orthorhombic ordered CaMgAu2Al0.5Ga0.5 in C222, #21, (010) in-plane biaxial strain of -1.5% by r2SCAN (remark: without LO-TO splitting) => highest-frequency Γ mode without LO–TO splitting 331 cm-1